First-principles data

Calculations on LiNb2Se4 (P-3m1) with linear response in PBEsol yield an electron-phonon coupling strength of 0.58. Calculations on intermetallic Hf₄RuPd (P4/mmm) with linear response in PBEsol yield an electron-phonon coupling strength of 0.42. Calculations on the zirconium niobium hydride Zr₂NbH₂ (I4/mmm) with linear response in PBEsol yield an electron-phonon coupling strength of 0.81. Calculations on LaIr3B2 (P6/mmm) with linear response in PBEsol yield an electron-phonon coupling strength of 0.71. Calculations on the sodium calcium carbide NaCaC₂ (Imm2) with linear response in PBEsol yield an electron-phonon coupling strength of 0.25. With linear response in PBEsol, we obtain for the magnesium iridium hydride Mg₂IrH₄ (C2/m) an electron-phonon coupling strength of 0.66. With linear response in PBEsol, we obtain for In2Pb4Sn (I4/mmm) an electron-phonon coupling strength of 1.24. With linear response in r2SCAN, we obtain for Li5InB4 (P2/m) an electron-phonon coupling strength of 0.53. With linear response in PBEsol, we obtain for MgIn3 (Pm-3m) an electron-phonon coupling strength of 0.57. With linear response in PBEsol, we obtain for the barium platinum gold antimonide Ba₂PtAuSb₂ (P-6m2) an electron-phonon coupling strength of 0.39. Calculations on A15 BiNb₃ with linear response in PBEsol yield an electron-phonon coupling strength of 0.40. With linear response in PBEsol, we obtain for the strontium tin silicide Sr₄SnSi₃ (Pmm2) an electron-phonon coupling strength of 0.23. Calculations on Hf2Hg (I4/mmm) with linear response in PBEsol yield an electron-phonon coupling strength of 0.83. Calculations on the lithium molybdenum boride Li₄MoB₄ (P-3m1) with linear response in PBEsol yield an electron-phonon coupling strength of 0.43. With linear response in PBEsol, we obtain for the copper selenide CuSe (F-43m) an electron-phonon coupling strength of 0.62. With linear response in PBEsol, we obtain for TaH2 (Fm-3m) an electron-phonon coupling strength of 0.72. Calculations on the lithium palladium hydride LiPd₂H₂ (I4/mmm) with linear response in PBEsol yield an electron-phonon coupling strength of 0.35. Calculations on Ag5AlO2 (P-3m1) with linear response in PBEsol yield an electron-phonon coupling strength of 0.12. With linear response in PBEsol, we obtain for the scandium beryllium silicide ScBeSi (P6₃/mmc) an electron-phonon coupling strength of 0.35.